formula, symmetry, system, theory, remark, result
rhombohedral SbInSeTe2, R3m, "two-dimensional (2D) nanosheet, 2 ML", PBE0@PBE, -, theoretical Eg^dir 1.491 eV
monoclinic Mg3Hf2TiN6(100) surface, C2/m, 13.2 Å thin film, r2SCAN+D3(BJ)+SOC, -, theoretical Eg^dir 1.313 eV
orthorhombic CdZn4Se3Te2, Imm2, -, vdW-DF-C09, -, theoretical Eg^dir 0.890 eV
trigonal PbCd2STe2(11-20) surface, P3m1, 9.3 Å thin film, sX-LDA, -, theoretical Eg^dir 2.076 eV
B7N4P3, Cm, "sheet, 1 layer", HISS, -, theoretical Eg^dir 2.593 eV
FrLiMgTe2, I-4m2, "(100) surface, 11.5 Å film", HISS, "doubtful: the cells may differ in a second way, such as a distortion that only some of them made, so their differences needn't come from the stated change", theoretical Eg^dir 2.517 eV
tetragonal SrSiAs2, I-42d, -, N12-SX, -, theoretical Eg^dir 1.691 eV; directional harmonic mean hole mass ⟨1/mh*⟩⁻¹ 0.289 m₀
RbAu2PSe4, I222, "(100) surface, 12.8 Å film", HISS, -, theoretical Eg^dir 2.862 eV
monoclinic K2HgTe2, C2/m, -, HISS, -, theoretical Eg^dir 2.714 eV; directional harmonic mean hole mass ⟨1/mh*⟩⁻¹ 1.006 m₀
orthorhombic Ba4P2O(110) surface, Cmce, 6.5 Å thin film, HISS+SOC, -, theoretical Eg^dir 1.396 eV
rhombohedral CsAcTe2(11-20) surface, R-3m, 4.8 Å thin film, PBEsol, -, theoretical Eg^dir 2.339 eV
tetragonal lead diselenide (PbSe2), I4/mcm, -, HISS+SOC, -, theoretical Eg^dir 0.745 eV
CaPSe3, P21/c, "(110) surface, 9.0 Å film", r2SCAN, -, theoretical Eg^dir 0.759 eV
tetragonal Cs2CuBrCl6(100) surface, I4/mmm, 7.5 Å thin film, HSE06, -, theoretical Eg^dir 1.795 eV
Ac2SiBr2, P-3m1, "sheet, 3 layers", HSE06+D3(BJ), -, theoretical Eg^dir 0.902 eV
orthorhombic RbC(010) surface, Pnma, 11.7 Å thin film, PBEsol, -, theoretical Eg^dir 2.350 eV